DFT results

Crystal; Case; Functional; Remark; Energy of the segregated solute minus that of the solute on a substitutional site in bulk Ru [eV]
Cr at the Σ13 (31-40) symmetric tilt grain boundary about [0001] in hcp Ru; solute swapped for a Ru atom 0.9 Å from the plane of the boundary, one per 0.83 nm² of boundary area; r²SCAN; this method missed its lab check; -0.17